Computed values

With DFT-PBEsol, we obtain for AlBAs2 (space group P-4m2) (remark: doubtful: the cell and its end members may not have kept one structure) an energy of mixing ΔE_mix (reference states: AlAs and BAs, both in space group F-43m) of 217.9 meV per atom.